Simulation summary

C10H16N2O9S3 (space group P-1) by r2SCAN+rVV10 => mean Bader charge (C) 0.47 e, mean Bader charge (H) 0.11 e, mean Bader charge (O) -1.31 e, mean Bader charge (N) -1.28 e, mean Bader charge (S) 2.63 e
triclinic Ca2TaVO6 (space group P-1) by r2SCAN+U => nearest neighbours (Ta–O) 1.96 Å, nearest neighbours (V–O) 1.98 Å, nearest neighbours (Ca–O) 2.34 Å
orthorhombic CrRh2Pt3 (space group Fddd) by r2SCAN => mean Bader charge (Cr) 1.14 e, mean Bader charge (Rh) 0.04 e, mean Bader charge (Pt) -0.41 e
Sr3GeTe4 (space group Pmn21) by r2SCAN+rVV10 => mean Bader charge (Sr) 1.48 e, mean Bader charge (Ge) 0.49 e, mean Bader charge (Te) -1.23 e